Calculated properties

[rev-vdW-DF2 on r2SCAN+rVV10 geometries] Si22C22O33H66 supercell representing low-k OSG (SiCOH) with one terminal methyl per Si, reaction Si-O + HF → Si-F + H-O of one molecule with one Si-O bond, at one 1.62 Å bond picked as typical, with the attacked Si bonded to 3 O and 1 C, and the leaving O to 2 Si at an angle of 150° to the bond (remark: not checked against measurements; the glass is a bond-switching model): energy of the unreacted molecule adjacent to the bond vs. the isolated molecule and guest-free glass = -0.46 eV
[r2SCAN+rVV10] BSG (Si30B8O72, B:Si = 4:15), reaction B-O + H2O → B-OH + H-O of one molecule with one B-O bond, at one 1.37 Å bond picked for a low transition state, with the attacked B bonded to 3 O, and the leaving O to 1 B and 1 Si at an angle of 124° to the bond (remark: not checked against measurements; the glass is a bond-switching model): energy of the unreacted molecule adjacent to the bond vs. the isolated molecule and guest-free glass = -0.58 eV
[r2SCAN+rVV10] borophosphosilicate glass (Si28B6P4O75, B:P:Si = 3:2:14), reaction P-O + HF → P-F + H-O of one molecule with one P-O bond, at one 1.56 Å bond picked as typical, with the attacked P bonded to 4 O, and the leaving O to 1 P and 1 Si at an angle of 151° to the bond (remark: not checked against measurements; the glass is a bond-switching model): energy of the unreacted molecule adjacent to the bond vs. the isolated molecule and guest-free glass = -0.58 eV
[r2SCAN+rVV10] a-AlN, reaction Al-N + NH3 → Al-NH2 + H-N of one molecule with one Al-N bond, at one 1.86 Å bond picked for a low transition state, with the attacked Al bonded to 4 N, and the leaving N to 4 Al at angles of 86°, 107° and 162° to the bond (remark: not checked against measurements; a learned potential made the glass; other bonds change too; the search is unsure in glasses with a metal): energy of the unreacted molecule adjacent to the bond vs. the isolated molecule and guest-free glass = -0.10 eV